First-principles data

Compound, System, Theory, Remark, Energy of mixing from WMoAs2I2 and CrMoAs2I2 as such sheets [meV/atom]
CrWMo2As4I4, two-dimensional (2D) nanosheet, revPBE, doubtful: it includes the strain energy of another functional's geometry, 59.35